According to HSE06, wurtzite Al0.67Sc0.33N with Ca on 8.33% of the cation sites and Si on 8.33% of the cation sites (stress-free, one quasi-random Al24Sc16Si4Ca4N48 cell, single domain) (remark: not checked against measurements) has a piezoelectric constant e33 of 2.38 C/m², a piezoelectric constant e31 of -0.63 C/m², a piezoelectric constant e15 of -0.25 C/m² and a piezoelectric constant e31,f of a clamped film of -2.17 C/m².

According to HSE06 on r²SCAN+rVV10 geometries, HfO2:Sn (non-polar orthorhombic, Pbcn) with Sn at 3.12% of cation sites and 3.12% uncompensated vacancies on the O sites (stress-free, one quasi-random Hf31SnO62 cell) (remark: not checked against measurements) has a highest filled level relative to the polar Pca21 phase's (aligned at the anions) of -0.05 eV and a lowest empty level relative to the polar Pca21 phase's (aligned at the anions) of 0.08 eV.

According to ωB97X-D3(BJ), gaseous AlMe3(OMe2)⁺ (doublet, cation of: (dimethyl ether)trimethylaluminium) has a Hirshfeld charge on the Al atom of 0.56 e, a least positive Hirshfeld charge on one methyl ligand of -0.11 e, a most positive Hirshfeld charge on one methyl ligand of 0.24 e, a Hirshfeld charge on the dimethyl ether ligand of 0.43 e, a Hirshfeld spin population on the Al atom of 0.12 and a lowest Hirshfeld spin population on one methyl ligand of 0.05.

According to RPBE//rev-vdW-DF2, NH adsorbed on Al/Sc-terminated Al3Sc(111) (1.16 nm² cell) (remark: not checked against measurements; the surface itself rearranges) has a mean formation energy per adsorbate (13.8 per nm², against NH3(g) and H2(g)) of -0.47 eV.

At the r²SCAN with HSE06 band edges level, an interstitial Fe atom (Fe_i) in cuprite (Cu2O) (remark: a lower state may be missing) shows a zero phonon line (electron capture at charge +2) of 1.56 eV, a relaxation energy (electron capture at charge +2) of 0.06 eV and an emission width at 300 K (electron capture at charge +2) of 0.13 eV.

According to LDA, multilayer WS2 (layers: 5, stacking: AbA BcB AbA BaB AbA) (sites lettered from the bottom, anions in capitals) (remark: not checked against measurements) has a valence band maximum relative to the vacuum above of -5.256 eV and a conduction band minimum relative to the vacuum above of -4.330 eV.

According to transition-state theory with Eckart tunneling on ωB97M-V//ωB97X-D3(BJ), the homogeneous gas-phase silylation step IrCl3 + Si2H6 → Ir(SiH3)Cl2 + SiH3Cl (remark: not checked against measurements; overstated, as the saddle lies below the reactants; strong spin-orbit coupling is left out) has a log10 of the reaction probability per collision (100 °C, high-pressure limit) of 0.0, a log10 of the reaction probability per collision (200 °C, high-pressure limit) of -0.5, a log10 of the reaction probability per collision (300 °C, high-pressure limit) of -1.2 and a log10 of the reaction probability per collision (400 °C, high-pressure limit) of -1.8.

According to r²SCAN+rVV10, monoclinic (P21/c) Hf0.5Zr0.5O2 with La on 12.5% of the cation sites and compensating vacancies on 3.12% of the O sites (clamped to the polar phase's (111) plane at +2% biaxial strain, in its own lowest orientation, one quasi-random Hf14Zr14La4O62 cell) (remark: not checked against measurements) has a mean static permittivity (at fixed strain) of 21.2, a static permittivity normal to the film (at fixed strain, with its long axis at about 55° to the film's normal, its twofold axis at about 55° to the film's normal and the normal within its obtuse angle) of 21.3, a mean optical permittivity of 4.76, a lowest principal static permittivity (at fixed strain) of 18.9, a middle principal static permittivity (at fixed strain) of 21.5 and a highest principal static permittivity (at fixed strain) of 23.0.

According to PBEsol molecular dynamics, one impact of a neutral 25 eV He atom on clean W(100) (incident along the normal, on a line that passes 1.46 Å from W at the top and 1.59 Å from W at the top, slab at 0 K) (remark: not checked against measurements; the slab relaxed to another structure in this functional; one trajectory, not a mean) has a greatest depth of the He (below the host's highest atom, negative above it) of 3.92 Å and a greatest recoil energy of any of the slab's atoms of 2.76 eV.

According to optB88-vdW//rev-vdW-DF2, SiH2OH(a) → SiHOH(a) + H(a) on the Mo(321) facet (remark: the same calculation in rev-vdW-DF2 missed its lab check) has an activation barrier from the adsorbed reactant of 0.09 eV.

At the HSE06 on r²SCAN+rVV10 geometries level, a 0°-aligned HfSe2-on-ZrSe2 heterobilayer in the AbC AbC registry (sites lettered from the bottom, anions in capitals, strained to a common lattice) (remark: not checked against measurements) shows a valence band maximum relative to the vacuum above (at Γ) of -6.093 eV, a share of the valence band maximum on layer 1 from the bottom of 76 %, a share of the valence band maximum on layer 2 from the bottom of 24 %, a conduction band minimum relative to the vacuum above (at M) of -5.001 eV, a share of the conduction band minimum on layer 1 from the bottom of 95 % and a share of the conduction band minimum on layer 2 from the bottom of 5 %.

According to optB88-vdW//r²SCAN+rVV10, an inhibitor layer of (dimethylamino)trimethylsilane (bound by SiMe3(NMe2) → SiC5H14N* + ½ H2) on bare NiSi(010), in the setting Pnma, whose b is the shortest axis (1.13 nm² cell) (remark: r2SCAN+rVV10 missed its lab check on layers' densities and losses; another form might fill its gaps; the full layer is bonded otherwise than a lone molecule; the slab has a lower form) has a saturation coverage (until sites run out or further molecules gain over 0.5 eV less than the first) of 0.9 molecules per nm².

According to r2SCAN, Ti impurity at the coincidence interface of (110)-oriented Mo and (0001)-oriented Ru (one solute atom per 1.05 nm², matched at 15:16 surface cells, rotated by 24.7°, Ru strained by 3% and 0.9%) (remark: not checked against measurements; an idealized interface, with no sites tried inside the Ru) has a free-surface segregation energy from a substitutional site in bulk Mo (negative if bound) (solute on the Mo fracture surface) of -0.08 eV.

At the r2SCAN level, Sc interstitial in a-SiO2 (mean over cells' lowest sites) (remark: not checked against measurements; a learned potential made the glass) shows a transition level above valence band (+3/+2) of 1.70 eV, a transition level above valence band (+2/+1) of 2.18 eV and a transition level above valence band (+1/0) of 4.51 eV.

According to HSE06 + Boltzmann transport with a constant mean free path, rock-salt LaSe (Fm-3m) (r2SCAN structure) (remark: not checked against measurements; without dispersion, so weakly bound layers or chains may lie too far apart) has a transverse orbital magnetoresistance Δρ/ρ (averaged over three axes, with field times mean free path at 100 T nm) of 0.26 %, a transverse orbital magnetoresistance Δρ/ρ (averaged over three axes, with field times mean free path at 1000 T nm) of 5.5 %, a longitudinal orbital magnetoresistance Δρ/ρ (averaged over three axes, with field times mean free path at 100 T nm) of 0.20 % and a longitudinal orbital magnetoresistance Δρ/ρ (averaged over three axes, with field times mean free path at 1000 T nm) of 2.0 %.

According to LDA, polar Pca2₁ ZrO2 containing Y on 6.25% of cation sites together with compensating O-site vacancies on 1.56% of O sites (stress-free, one quasi-random Zr30Y2O63 cell, uniform polarization reversal with the polar and spacer layers swapping roles) (remark: the same calculation in r2SCAN+rVV10 missed its lab check; real films switch at far lower fields) has an intrinsic coercive field from the path's steepest slope (forward) of 8.9 MV/cm and an intrinsic coercive field from the path's steepest slope (backward) of 7.1 MV/cm.

According to rev-vdW-DF2, the surface reaction CH3CH(CH3)NCHCNC(CH2)CH2* + O* ⟶ CH3CH(CH2)NCHCNC(CH2)CH2* + OH* on the Ni(111) slab (remark: not checked against measurements) has a reaction energy (each species adsorbed separately) of 0.37 eV.

According to HSE06, a Cu-for-Zr substitution (Cu_Zr) in baddeleyite (ZrO2) (charge +2, spin 3/2, about C1 symmetry, nucleus: O with 3 Zr at 2.19 to 2.27 Å, 6.23 Å from the atom with the most spin) (remark: a lower, rearranged state exists; the ground state is unsure) has a net p spin on the atom (in its PAW sphere) of 0.651 electrons.

According to rev-vdW-DF2, a 5-layer stack of BN in Ab Bc Cb Ba Ac stacking (sites lettered from the bottom, anions in capitals) (remark: not checked against measurements) has a calculated band gap of 4.02 eV.

At the RPBE//rev-vdW-DF2 level, cyclo[CH2CH2CH2CH2CH2CH2CH2CH2]* → cyclo[CH2CH2CH2CH2CH2CH2CH2CH]* + H* on Ru(0001) shows an energy of the transition state relative to the gas-phase reactant of 1.52 eV.

According to r2SCAN, interstitial H in TiSi2 (Cmcm) (most stable site, H next to 2 Si and 2 Ti) (remark: rough, from a coarse k-mesh) has a relaxation volume of 3.0 Å³.

According to transition-state theory on HSE06//r²SCAN+rVV10 with r²SCAN+rVV10's prefactor, one adsorbed Ag atom on the bare (10-10) surface of GaN (remark: the same calculation in r2SCAN+rVV10 missed its lab check on barriers; the prefactor is assumed, and may be tenfold off) has a rate per path of hopping in the second easiest direction (25 °C) of 690 s⁻¹, a rate per path of hopping in the second easiest direction (100 °C) of 57000 s⁻¹, a rate per path of hopping in the second easiest direction (250 °C) of 8.7e+06 s⁻¹ and a rate per path of hopping in the second easiest direction (400 °C) of 1.4e+08 s⁻¹.

At the rev-vdW-DF2 level, HexSH adsorbed on bare Co(0001) (coverage 0.68 per nm², reacted: split into C6H13S (on Co) and H (on Co), 1 S-H bond opened) (remark: the same calculation in r2SCAN+rVV10 missed its lab check; other products may be lower) shows a reactive adsorption energy from the gas (negative if exothermic) of -2.57 eV.

According to transition-state theory on r²SCAN+rVV10, MoO2Cl2 adsorbed on a full inhibitor layer of hexanethiol (bound by HexSH → C6H13S* + ½ H2; 5.6 per nm²) on bare TiN(100) (1.78 nm² cell, gas at 10 Pa) (remark: not checked against measurements; its electronic state is in doubt; with estimated vibrations) has a log10 of the equilibrium fractional coverage by the intact molecule, ignoring reactions (400 °C) of -10.6.